Relaxed structures from a DFT study of interstitial C near the interface of SiO2 on the polar faces of 4H-SiC (model 3)

They can include metastable forms and reference structures, such as a clean host or a free molecule. Learned potentials proposed many of the starting structures, and made any amorphous part.

A periodic cell (C92H8O62Si119, charge +1, net moment 1 μB), relaxed in r2SCAN:
281
Lattice="11.0972 0 0 -0.4268 11.089 0 -0.2774 0.1456 26.3739" pbc="T T T"
C 3.256 7.472 0.55
C 7.108 3.747 0.637
C 4.11 4.472 0.558
C 0.024 0.044 0.73
C 8.017 0.778 0.653
C 5.01 1.51 0.68
C 1.942 2.171 0.737
C 10.111 3 0.706
C 1.134 5.199 0.671
C 9.227 5.942 0.697
C 6.277 6.698 0.731
C 0.308 8.169 0.72
C 5.49 9.636 0.659
C 8.488 8.97 0.798
C 2.4 10.405 0.819
Si 3.7 2.739 1.209
Si 2.856 5.715 1.186
Si -0.174 6.433 1.207
Si 9.756 1.252 1.252
Si 6.719 2.014 1.28
Si 0.71 3.486 1.305
Si 8.815 4.224 1.275
Si 5.828 4.965 1.266
Si 7.992 7.191 1.3
Si 4.986 7.933 1.273
Si 2.007 8.649 1.311
Si 7.156 10.175 1.347
Si 4.174 10.872 1.263
Si 10.211 9.437 1.373
Si 1.607 0.529 1.605
C 2.881 5.705 3.106
C -0.205 6.423 3.075
C 9.72 1.267 3.184
C 6.71 2.008 3.176
C 3.708 2.752 3.15
C 0.738 3.492 3.211
C 8.822 4.217 3.176
C 5.84 4.965 3.163
C 7.978 7.205 3.192
C 4.987 7.934 3.182
C 2.014 8.633 3.218
C 7.153 10.155 3.225
C 4.15 10.873 3.186
C 10.166 9.413 3.264
C 1.603 0.522 3.402
Si 1.508 6.868 3.568
Si 6.288 0.289 3.83
Si 8.422 2.494 3.811
Si 5.426 3.244 3.798
Si 2.452 4.001 3.805
Si 10.528 4.719 3.793
Si 7.558 5.462 3.805
Si 4.577 6.205 3.796
Si 9.685 7.684 3.814
Si 6.702 8.428 3.825
Si 3.718 9.153 3.839
Si 3.332 1.039 3.87
Si 0.303 1.783 3.89
Si 0.76 9.856 3.935
Si 8.871 10.645 3.855
C 1.165 6.779 5.344
C 6.314 0.302 5.731
C 8.433 2.5 5.717
C 5.451 3.25 5.708
C 2.484 4.03 5.731
C 10.534 4.709 5.712
C 7.597 5.468 5.712
C 4.688 6.207 5.704
C 9.632 7.719 5.729
C 6.707 8.444 5.726
C 3.33 1.051 5.765
C 0.328 1.802 5.776
C 3.774 9.21 5.75
C 0.772 9.889 5.829
C 8.878 10.652 5.753
C 2.125 7.113 6.168
Si 6.731 2.021 6.348
Si 8.845 4.217 6.346
Si 5.921 4.96 6.344
Si 1.611 0.573 6.41
Si 9.719 1.289 6.378
Si 3.756 2.769 6.372
Si 0.766 3.534 6.378
Si 10.767 6.432 6.373
Si 7.957 7.208 6.358
Si 5.031 7.947 6.372
Si 10.136 9.415 6.411
Si 7.165 10.156 6.366
Si 4.199 10.932 6.388
Si 3.126 5.623 6.483
Si 2.139 8.883 6.585
C 6.735 2.027 8.232
C 8.884 4.255 8.229
C 5.882 4.985 8.237
C -0.074 6.496 8.241
C 8.015 7.21 8.245
C 1.615 0.573 8.307
C 9.727 1.289 8.255
C 3.749 2.779 8.257
C 0.772 3.53 8.265
C 2.93 5.714 8.336
C 5.018 7.941 8.262
C 10.15 9.429 8.3
C 7.165 10.148 8.255
C 4.176 10.909 8.274
C 2.063 8.744 8.415
Si 7.174 3.757 8.847
Si 10.997 0.071 8.94
Si 8.02 0.79 8.869
Si 5.024 1.548 8.889
Si 2.051 2.301 8.931
Si 10.158 3.012 8.878
Si 4.192 4.472 8.94
Si 1.194 5.246 8.912
Si 9.302 5.988 8.885
Si 6.317 6.716 8.881
Si 8.447 8.924 8.926
Si 5.457 9.67 8.897
Si 3.333 7.458 8.972
Si 0.334 8.223 8.963
Si 2.478 10.463 8.99
C 8.014 0.78 10.74
C 7.176 3.765 10.707
C -0.102 0.077 10.849
C 5.01 1.548 10.77
C 2.057 2.307 10.837
C 10.162 3.004 10.755
C 4.167 4.493 10.815
C 1.186 5.26 10.811
C 9.331 5.996 10.765
C 6.327 6.724 10.757
C 8.464 8.916 10.837
C 5.452 9.662 10.78
C 3.314 7.447 10.862
C 0.345 8.223 10.875
C 2.471 10.441 10.86
Si 6.737 2.033 11.302
Si 8.894 4.257 11.321
Si 5.895 4.995 11.335
Si 9.678 1.305 11.438
Si 0.75 3.532 11.424
Si 8.035 7.172 11.449
Si 5.039 7.932 11.417
Si 7.166 10.15 11.402
Si 4.191 10.909 11.425
Si 1.613 0.584 11.47
Si 3.775 2.787 11.498
Si 2.884 5.712 11.498
Si -0.075 6.493 11.478
Si 2.061 8.717 11.519
Si 10.157 9.451 11.53
C 6.73 2.014 13.11
C 8.918 4.271 13.139
C 5.873 5.004 13.146
C 1.615 0.611 13.345
C 0.721 3.537 13.3
C 5.042 7.898 13.284
C 7.153 10.126 13.274
C 4.207 10.901 13.3
C 9.625 1.316 13.36
C 2.875 5.691 13.449
C -0.051 6.504 13.391
C 8.042 7.126 13.373
C 2.092 8.741 13.447
C 3.805 2.796 13.471
C 10.165 9.477 13.487
Si 6.339 0.349 13.794
Si 3.372 1.04 13.944
Si 0.247 1.815 13.86
Si 8.299 2.671 13.875
Si 5.664 3.317 13.914
Si 10.525 4.776 13.898
Si 7.553 5.282 13.902
Si 4.644 6.156 13.883
Si 6.755 8.368 13.865
Si 9.728 7.7 14.03
Si 3.869 9.178 13.989
Si 8.79 10.678 14.014
Si 2.397 3.93 14.064
Si 1.661 7.012 14.053
Si 0.814 10.012 14.087
C 7.185 3.745 15.127
O 6.46 0.568 15.407
O 0.088 1.889 15.469
O 10.217 4.84 15.523
O 4.857 5.953 15.491
H 9.715 7.667 15.512
O 6.719 8.262 15.488
O 3.429 0.854 15.564
O 4.24 9.155 15.618
O 8.47 10.691 15.645
O 2.051 3.651 15.692
O 1.78 7.209 15.686
O 1.012 10.26 15.729
H 7.194 3.737 16.212
Si 1.012 2.663 16.543
Si 5.563 8.753 16.517
Si 7.123 11.114 16.472
Si 2.398 0.18 16.614
Si 10.509 4.895 17.113
Si 4.715 6.054 17.091
Si 1.866 6.765 17.243
O 6.315 9.96 17.297
O 1.703 1.46 17.353
O 7.921 1.219 17.471
O -0.004 3.441 17.529
O 0.59 5.88 17.509
O 3.179 5.882 17.505
O 5.221 7.538 17.525
O 5.516 4.859 17.798
O 2.722 10.532 17.821
O 9.309 5.509 18.011
O 1.823 7.867 18.422
Si 7.607 1.673 18.969
O 7.043 3.185 19.023
Si 5.724 4.099 19.209
Si 9.611 6.276 19.437
O 10.496 7.653 19.42
Si 2.573 10.531 19.434
O 4.466 3.165 19.617
O 6.535 0.679 19.689
Si 0.896 8.227 19.715
O 9.002 1.609 19.786
O 1.144 9.837 19.84
O 3.824 9.615 19.923
O 8.162 6.679 20.003
O 3.061 0.936 20.066
O 5.964 5.219 20.347
O 10.403 5.167 20.336
O 5.869 7.876 20.497
Si 3.849 2.176 20.755
Si 6.756 6.559 20.778
Si 4.77 8.934 21.041
O 1.344 7.621 21.161
Si 6.279 0.596 21.301
Si 9.051 1.69 21.392
O 5.031 1.547 21.672
O 2.917 3.043 21.743
O 9.396 3.19 21.838
Si 10.342 4.493 21.802
O 5.574 10.156 21.759
O 10.133 0.663 22.001
O 7.608 1.218 21.99
O 3.808 8.121 22.046
O 2.788 5.692 22.071
Si 2.46 7.267 22.277
O 0.681 4.138 22.422
O 7.091 6.404 22.36
Si 2.282 4.248 22.597
O 9.637 5.574 22.755
O 8.726 9.632 23.24
Si 8.245 5.999 23.402
Si 9.496 11.048 23.429
O 2.003 7.581 23.842
O -0.132 10.996 24.102
O 2.684 4.183 24.185
O 8.656 7.272 24.295
Si 8.047 8.734 24.402
O 9.035 0.818 24.466
O 7.753 4.901 24.457
O 6.441 8.607 24.514
O 7.142 2.415 24.639
O 5.266 4.107 24.561
O 4.078 6.393 24.732
O 3.948 9.106 24.667
O 5.952 11.095 24.652
Si 3.164 7.719 25.013
Si 3.909 4.805 25.062
Si 7.59 0.979 25.169
Si 6.745 3.863 25.151
Si 5.373 9.667 25.17
Si 0.811 0.388 25.542
O 1.345 1.964 25.691
O 8.528 9.432 25.776
O 1.743 10.556 25.769
H 0.836 5.284 25.946
H 4.738 1.636 25.954
H 9.876 3.164 25.981
H 8.892 6.076 25.986
H 6.011 6.847 26.009
H 0.04 8.385 25.997

A periodic cell (C92H8O62Si119, charge +2), relaxed in r2SCAN:
281
Lattice="11.0972 0 0 -0.4268 11.089 0 -0.2774 0.1456 26.3739" pbc="T T T"
C 4.161 4.461 0.519
C 3.288 7.471 0.535
C 7.152 3.749 0.643
C 0.048 0.045 0.729
C 8.044 0.775 0.651
C 5.047 1.505 0.667
C 1.969 2.174 0.721
C 10.137 3 0.707
C 1.161 5.203 0.676
C 6.318 6.698 0.735
C 0.337 8.168 0.747
C 5.517 9.634 0.652
C 9.29 5.953 0.761
C 8.515 8.972 0.8
C 2.428 10.412 0.815
Si 2.904 5.696 1.127
Si 9.778 1.251 1.248
Si 3.734 2.734 1.174
Si 6.753 2.015 1.273
Si 0.732 3.487 1.295
Si 8.854 4.227 1.291
Si 5.866 4.962 1.251
Si -0.109 6.441 1.278
Si 8.03 7.197 1.314
Si 5.018 7.933 1.26
Si 2.043 8.653 1.294
Si 7.18 10.175 1.343
Si 4.206 10.871 1.253
Si 10.233 9.441 1.374
Si 1.631 0.538 1.592
C 2.947 5.663 3.024
C 3.739 2.738 3.124
C 9.735 1.27 3.185
C 6.735 2.011 3.176
C 0.752 3.494 3.207
C 8.865 4.23 3.199
C 5.877 4.961 3.157
C -0.094 6.445 3.197
C 8.021 7.208 3.21
C 5.011 7.932 3.178
C 2.047 8.652 3.219
C 7.168 10.155 3.225
C 4.173 10.873 3.183
C 10.181 9.419 3.27
C 1.62 0.535 3.39
Si 1.671 6.872 3.524
Si 6.305 0.291 3.828
Si 8.443 2.502 3.816
Si 5.447 3.241 3.787
Si 2.478 3.967 3.759
Si 10.568 4.73 3.833
Si 7.584 5.466 3.809
Si 4.609 6.194 3.761
Si 9.724 7.695 3.846
Si 6.724 8.429 3.827
Si 3.744 9.16 3.837
Si 3.352 1.036 3.857
Si 0.311 1.788 3.884
Si 0.765 9.884 3.918
Si 8.877 10.651 3.857
C 1.897 6.631 5.362
C 6.295 0.298 5.73
C 8.431 2.515 5.723
C 5.444 3.251 5.7
C 2.469 3.952 5.695
C 7.578 5.478 5.717
C 4.617 6.21 5.689
C 6.685 8.439 5.73
C 3.325 1.038 5.756
C 0.303 1.82 5.772
C 10.565 4.769 5.753
C 9.654 7.73 5.756
C 3.707 9.179 5.76
C 0.719 9.972 5.807
C 8.851 10.661 5.756
C 1.234 7.333 6.171
Si 6.722 2.021 6.348
Si 5.892 4.963 6.345
Si 1.595 0.62 6.409
Si 9.7 1.295 6.386
Si 3.762 2.74 6.367
Si 0.747 3.529 6.392
Si 8.841 4.232 6.361
Si 3.064 5.538 6.407
Si 7.941 7.21 6.372
Si 4.992 7.942 6.379
Si 10.107 9.449 6.427
Si 7.141 10.157 6.373
Si 4.18 10.914 6.389
Si 10.711 6.447 6.537
Si 2.045 8.967 6.567
C 6.71 2.026 8.229
C 3.723 2.782 8.247
C 8.853 4.256 8.242
C 5.848 4.993 8.229
C 2.86 5.741 8.246
C 1.592 0.577 8.303
C 9.704 1.291 8.259
C 0.748 3.528 8.273
C 7.988 7.211 8.256
C 4.99 7.942 8.259
C 10.127 9.433 8.31
C 7.141 10.148 8.259
C 4.151 10.907 8.27
C -0.143 6.482 8.36
C 2.023 8.73 8.386
Si 7.996 0.791 8.877
Si 4.999 1.55 8.889
Si 2.028 2.302 8.938
Si 10.129 3.011 8.892
Si 7.139 3.754 8.851
Si 4.148 4.489 8.91
Si 1.157 5.238 8.938
Si 9.236 5.976 8.945
Si 6.285 6.721 8.887
Si 3.302 7.459 8.946
Si 8.42 8.928 8.942
Si 5.433 9.671 8.902
Si 10.972 0.077 8.952
Si 0.294 8.228 9.004
Si 2.456 10.464 8.984
C 7.986 0.781 10.744
C 7.142 3.765 10.707
C 4.979 1.549 10.765
C 2.028 2.306 10.837
C 10.131 3.006 10.764
C 4.127 4.504 10.789
C 1.16 5.257 10.823
C 9.287 5.993 10.805
C 6.296 6.727 10.757
C 3.278 7.444 10.842
C 8.436 8.916 10.848
C 5.423 9.662 10.78
C 2.44 10.434 10.85
C 10.966 0.078 10.855
C 0.314 8.226 10.897
Si 6.706 2.032 11.306
Si 8.856 4.25 11.342
Si 5.858 4.997 11.33
Si 0.72 3.529 11.437
Si 5.005 7.932 11.416
Si 7.136 10.151 11.412
Si 4.162 10.909 11.424
Si 1.584 0.582 11.474
Si 9.648 1.305 11.452
Si 3.744 2.792 11.492
Si 2.855 5.715 11.503
Si -0.107 6.491 11.499
Si 7.997 7.175 11.474
Si 2.033 8.715 11.525
Si 10.126 9.455 11.55
C 6.698 2.013 13.11
C 5.838 5.002 13.139
C 8.885 4.266 13.154
C 1.586 0.609 13.344
C 0.69 3.535 13.307
C 5.009 7.898 13.281
C 7.122 10.126 13.279
C 4.176 10.902 13.295
C 9.594 1.315 13.37
C 2.849 5.692 13.447
C -0.08 6.501 13.407
C 8.006 7.127 13.39
C 2.064 8.741 13.443
C 3.774 2.799 13.459
C 10.136 9.477 13.498
Si 6.308 0.35 13.8
Si 3.344 1.043 13.942
Si 0.219 1.813 13.871
Si 8.264 2.668 13.889
Si 5.63 3.316 13.913
Si 10.493 4.771 13.914
Si 7.516 5.279 13.91
Si 4.616 6.156 13.889
Si 6.719 8.371 13.876
Si 9.697 7.7 14.046
Si 3.838 9.18 13.99
Si 8.759 10.676 14.025
Si 2.37 3.929 14.065
Si 1.638 7.013 14.06
Si 0.789 10.012 14.094
C 7.142 3.744 15.131
O 6.437 0.575 15.409
O 0.07 1.887 15.479
O 10.175 4.825 15.532
O 4.843 5.953 15.492
H 9.685 7.668 15.527
O 6.677 8.269 15.496
O 3.408 0.862 15.558
O 4.207 9.168 15.613
O 2.034 3.647 15.689
O 1.787 7.219 15.684
O 1 10.26 15.73
O 8.439 10.682 15.652
H 7.145 3.739 16.216
Si 5.522 8.764 16.526
Si 7.096 11.117 16.482
Si 2.39 0.179 16.618
Si 0.999 2.66 16.551
Si 10.488 4.894 17.121
Si 4.694 6.053 17.096
Si 1.858 6.759 17.241
O 6.277 9.97 17.303
O 1.693 1.456 17.357
O 7.915 1.221 17.471
O -0.007 3.448 17.537
O 0.56 5.902 17.475
O 3.158 5.852 17.494
O 5.17 7.549 17.527
O 5.521 4.882 17.81
O 2.726 10.527 17.813
O 9.297 5.504 18.032
O 1.833 7.854 18.425
Si 7.617 1.686 18.97
O 7.057 3.199 19.013
Si 5.737 4.109 19.214
O 10.505 7.653 19.423
Si 2.597 10.521 19.43
Si 9.625 6.273 19.454
O 4.484 3.165 19.611
O 6.55 0.692 19.695
Si 0.906 8.223 19.717
O 9.015 1.628 19.785
O 1.169 9.829 19.844
O 3.854 9.606 19.907
O 8.187 6.67 20.048
O 3.092 0.927 20.06
O 10.439 5.162 20.333
O 5.98 5.215 20.366
O 5.895 7.87 20.528
Si 3.87 2.173 20.746
Si 6.776 6.547 20.811
Si 4.79 8.937 21.04
O 1.351 7.612 21.163
Si 6.297 0.605 21.306
Si 9.069 1.701 21.391
O 5.05 1.558 21.677
O 2.926 3.039 21.724
Si 10.375 4.498 21.802
O 5.586 10.165 21.761
O 9.424 3.196 21.851
O 10.151 0.665 21.994
O 7.629 1.224 21.996
O 3.815 8.135 22.045
O 2.818 5.694 22.066
Si 2.476 7.267 22.267
O 0.709 4.145 22.439
O 7.109 6.38 22.398
Si 2.312 4.247 22.583
O 9.678 5.596 22.744
O 8.75 9.627 23.241
Si 8.292 5.995 23.416
Si 9.52 11.045 23.416
O 2.025 7.576 23.84
O -0.108 10.987 24.095
O 2.746 4.173 24.166
O 8.687 7.267 24.323
Si 8.076 8.729 24.404
O 9.069 0.812 24.468
O 5.347 4.15 24.535
O 7.857 4.885 24.489
O 6.469 8.602 24.518
O 7.169 2.411 24.646
O 5.982 11.094 24.649
O 4.119 6.405 24.723
O 3.972 9.118 24.66
Si 3.97 4.81 25.024
Si 3.195 7.724 24.99
Si 6.807 3.87 25.148
Si 7.622 0.974 25.162
Si 5.402 9.667 25.158
Si 0.828 0.387 25.53
O 1.358 1.965 25.681
O 8.554 9.433 25.781
O 1.763 10.557 25.771
H 4.787 1.622 25.941
H 9.886 3.168 25.981
H 0.799 5.316 25.952
H 9.021 6.11 26.045
H 6.061 6.855 26.013
H 0.047 8.341 26.022

A periodic cell (C92H8O62Si119, charge +2), relaxed in r2SCAN:
281
Lattice="11.0972 0 0 -0.4268 11.089 0 -0.2774 0.1456 26.3739" pbc="T T T"
C 3.256 7.48 0.549
C 8.016 0.784 0.649
C 7.106 3.755 0.639
C 4.107 4.483 0.564
C 0.024 0.051 0.726
C 5.01 1.52 0.674
C 1.942 2.178 0.729
C 10.109 3.006 0.702
C 1.131 5.206 0.668
C 9.228 5.949 0.7
C 6.278 6.704 0.73
C 0.308 8.176 0.718
C 5.489 9.643 0.655
C 8.488 8.976 0.792
C 2.402 10.417 0.817
Si 9.754 1.257 1.244
Si 3.699 2.747 1.201
Si 2.851 5.725 1.177
Si -0.172 6.439 1.2
Si 6.72 2.021 1.273
Si 0.708 3.491 1.295
Si 8.813 4.229 1.268
Si 5.827 4.973 1.262
Si 7.992 7.198 1.294
Si 4.988 7.941 1.264
Si 2.009 8.66 1.295
Si 7.156 10.182 1.339
Si 4.178 10.882 1.253
Si 10.209 9.446 1.363
Si 1.605 0.541 1.597
C 3.708 2.759 3.147
C 2.865 5.715 3.121
C -0.195 6.43 3.082
C 9.719 1.271 3.181
C 6.709 2.015 3.174
C 0.735 3.495 3.206
C 8.821 4.223 3.174
C 5.834 4.974 3.166
C 7.983 7.209 3.192
C 4.988 7.939 3.181
C 2.015 8.657 3.221
C 7.154 10.16 3.221
C 4.152 10.884 3.18
C 10.167 9.419 3.26
C 1.604 0.535 3.396
Si 1.511 6.907 3.526
Si 6.293 0.296 3.824
Si 8.421 2.497 3.806
Si 5.426 3.249 3.795
Si 2.447 3.996 3.799
Si 10.525 4.717 3.784
Si 7.555 5.468 3.8
Si 4.571 6.213 3.792
Si 9.688 7.69 3.803
Si 6.707 8.433 3.82
Si 3.731 9.169 3.828
Si 3.334 1.047 3.864
Si 0.299 1.787 3.884
Si 0.756 9.88 3.923
Si 8.87 10.649 3.85
C 1.208 6.791 5.374
C 6.323 0.304 5.726
C 8.435 2.498 5.714
C 5.448 3.254 5.707
C 2.471 4.02 5.73
C 10.541 4.7 5.709
C 7.588 5.472 5.709
C 4.642 6.22 5.709
C 9.688 7.705 5.724
C 6.724 8.437 5.723
C 3.794 9.22 5.74
C 8.885 10.645 5.75
C 3.333 1.053 5.761
C 0.326 1.798 5.772
C 0.781 9.901 5.818
C 2.123 7.132 6.17
Si 6.733 2.023 6.35
Si 8.836 4.212 6.349
Si 5.909 4.961 6.349
Si 1.613 0.584 6.41
Si 9.718 1.283 6.38
Si 3.759 2.763 6.375
Si 0.76 3.515 6.388
Si 10.757 6.385 6.418
Si 7.975 7.202 6.359
Si 5.042 7.952 6.379
Si 10.149 9.418 6.415
Si 7.172 10.155 6.368
Si 4.212 10.947 6.388
Si 3.119 5.572 6.517
Si 2.168 8.946 6.567
C 6.734 2.024 8.23
C 8.883 4.25 8.228
C 5.878 4.985 8.236
C 8.023 7.206 8.242
C 1.616 0.568 8.303
C 9.727 1.283 8.253
C 3.748 2.775 8.257
C 0.77 3.521 8.269
C 2.921 5.708 8.342
C -0.072 6.482 8.256
C 5.021 7.939 8.261
C 10.154 9.423 8.297
C 7.168 10.144 8.253
C 4.177 10.905 8.269
C 2.062 8.724 8.385
Si 10.997 0.067 8.944
Si 8.02 0.786 8.873
Si 5.025 1.545 8.893
Si 2.051 2.294 8.938
Si 10.154 3.003 8.885
Si 7.172 3.752 8.851
Si 4.196 4.463 8.95
Si 1.188 5.229 8.933
Si 9.296 5.979 8.9
Si 6.321 6.714 8.884
Si 8.45 8.922 8.931
Si 5.461 9.668 8.901
Si 3.339 7.453 8.976
Si 0.331 8.217 8.966
Si 2.48 10.46 8.984
C 8.014 0.775 10.74
C 7.175 3.761 10.706
C -0.103 0.071 10.847
C 5.008 1.543 10.769
C 2.056 2.3 10.838
C 10.16 2.998 10.757
C 4.166 4.489 10.817
C 1.185 5.252 10.818
C 9.33 5.99 10.77
C 6.329 6.72 10.755
C 8.465 8.911 10.837
C 5.453 9.657 10.778
C 2.47 10.429 10.849
C 3.313 7.441 10.858
C 0.347 8.216 10.872
Si 6.736 2.027 11.306
Si 8.892 4.25 11.328
Si 5.895 4.992 11.339
Si 9.676 1.299 11.445
Si 0.747 3.523 11.433
Si 5.04 7.928 11.421
Si 7.166 10.145 11.407
Si 4.191 10.903 11.426
Si 1.611 0.576 11.471
Si 3.773 2.78 11.505
Si 2.883 5.707 11.507
Si -0.076 6.487 11.486
Si 8.035 7.168 11.457
Si 2.06 8.71 11.523
Si 10.157 9.446 11.535
C 6.729 2.008 13.11
C 8.916 4.265 13.142
C 5.871 4.999 13.146
C 1.614 0.604 13.342
C 0.719 3.531 13.303
C 5.041 7.893 13.283
C 7.152 10.12 13.274
C 4.204 10.895 13.296
C 9.624 1.31 13.361
C 2.875 5.686 13.45
C -0.052 6.498 13.394
C 8.041 7.121 13.376
C 2.091 8.735 13.444
C 3.804 2.791 13.47
C 10.165 9.471 13.487
Si 6.337 0.343 13.796
Si 3.371 1.034 13.946
Si 0.247 1.809 13.865
Si 8.297 2.665 13.879
Si 5.663 3.311 13.917
Si 10.522 4.77 13.905
Si 7.552 5.276 13.906
Si 4.644 6.151 13.889
Si 6.753 8.363 13.869
Si 9.727 7.695 14.035
Si 3.868 9.172 13.991
Si 8.789 10.672 14.018
Si 2.396 3.924 14.069
Si 1.661 7.008 14.057
Si 0.815 10.006 14.09
C 7.182 3.739 15.129
O 6.459 0.563 15.405
O 0.089 1.884 15.471
O 10.207 4.833 15.524
O 4.858 5.947 15.492
H 9.715 7.664 15.516
O 6.714 8.256 15.489
O 3.429 0.849 15.562
O 4.239 9.152 15.615
O 8.467 10.685 15.645
O 2.051 3.645 15.692
O 1.784 7.211 15.684
O 1.014 10.256 15.727
H 7.189 3.732 16.214
Si 1.011 2.659 16.548
Si 5.559 8.749 16.522
Si 7.121 11.11 16.476
Si 2.401 0.175 16.619
Si 10.504 4.892 17.116
Si 4.71 6.048 17.095
Si 1.864 6.764 17.244
O 6.312 9.956 17.298
O 1.705 1.455 17.354
O 7.918 1.217 17.47
O -0.004 3.44 17.529
O 0.582 5.884 17.495
O 3.173 5.873 17.499
O 5.213 7.535 17.526
O 5.513 4.855 17.8
O 2.726 10.528 17.823
O 9.305 5.505 18.015
O 1.824 7.865 18.421
Si 7.604 1.672 18.969
O 7.04 3.182 19.022
Si 5.721 4.097 19.213
Si 9.609 6.278 19.439
O 10.494 7.654 19.416
Si 2.573 10.531 19.438
O 4.463 3.166 19.623
O 6.536 0.675 19.69
Si 0.892 8.229 19.712
O 9.002 1.611 19.784
O 1.142 9.837 19.837
O 3.822 9.613 19.928
O 8.161 6.681 20.008
O 3.061 0.936 20.07
O 5.964 5.218 20.349
O 10.404 5.172 20.34
O 5.866 7.876 20.499
Si 3.85 2.175 20.76
Si 6.755 6.559 20.778
Si 4.769 8.933 21.043
O 1.342 7.622 21.159
Si 6.28 0.594 21.302
Si 9.05 1.694 21.388
O 5.034 1.547 21.675
O 2.92 3.04 21.754
O 9.389 3.194 21.838
Si 10.341 4.494 21.802
O 5.573 10.155 21.765
O 10.139 0.673 21.999
O 7.612 1.213 21.992
O 2.786 5.691 22.076
O 3.808 8.121 22.053
Si 2.457 7.268 22.271
O 0.678 4.134 22.427
O 7.089 6.406 22.363
Si 2.277 4.247 22.596
O 9.639 5.572 22.764
O 8.723 9.639 23.237
Si 8.247 6.005 23.4
Si 9.497 11.053 23.42
O 2.001 7.581 23.842
O -0.132 10.993 24.099
O 2.677 4.191 24.192
O 8.659 7.277 24.298
Si 8.05 8.738 24.396
O 9.043 0.82 24.469
O 7.749 4.918 24.47
O 6.443 8.612 24.52
O 7.149 2.425 24.64
O 5.26 4.106 24.571
O 4.084 6.401 24.739
O 3.946 9.116 24.67
O 5.952 11.104 24.652
Si 3.164 7.725 25
Si 6.745 3.872 25.147
Si 3.905 4.812 25.056
Si 7.594 0.986 25.159
Si 5.375 9.675 25.161
Si 0.81 0.393 25.532
O 1.347 1.967 25.687
O 8.534 9.435 25.775
O 1.742 10.559 25.771
H 4.74 1.648 25.948
H 0.834 5.292 25.942
H 9.872 3.169 25.977
H 8.9 6.087 25.988
H 6.014 6.853 26.009
H 0.039 8.386 25.995
